Calculated properties

r²SCAN+rVV10 run on proton bound to O at the 180° domain wall on (100) in tetragonal PbTiO3, a, b lattice-matched to SrTiO3, defect charge +1 e, position (0.5, 0, 0.5) in fractions of the non-polar parent unit cell, 1 defect/65 Å² of domain wall finished: shortest bond length of H at its most favourable position at the domain wall = 0.97 angstrom, Bader charge on H at the lowest-energy domain-wall site = 0.56 e, shortest hydrogen bond in the energetically preferred domain = 0.97 angstrom, H Bader charge in the more stable domain = 0.54 e